Simulation summary

compound & space group & system & functional & remark & unit cell dimension a [Å] & lattice constant b [Å] & c lattice constant [Å] & ρ [g/cm³] & average distance from each atom to its closest neighbor [Å] & minimum first-shell distance around O [Å] \\
\hline
CoPt3O6 & Cmmm & at 8 GPa & HSE06 & not the ground state & 6.979 & 9.800 & 3.122 & 11.51 & 1.986 & 1.949 \\